{"formula": "Tl3TaS2", "sg": "P-6m2, #187", "xc": "r2SCAN+rVV10", "formation energy [eV per atom]": -0.7}